Within DFT (LDA), AlInO3 (Pm-3m, No. 221) (remark: doubtful) is found to have a density of electronic states g(E) within roughly 0.2 eV on either side of the Fermi level of 0.311 states/eV per atom. AlSnIr2Zr2 (P-6m2, No. 187) was studied in DFT-r2SCAN, where its density of electronic states g(E) within roughly 0.2 eV on either side of the Fermi level equals 0.613 states/eV per atom.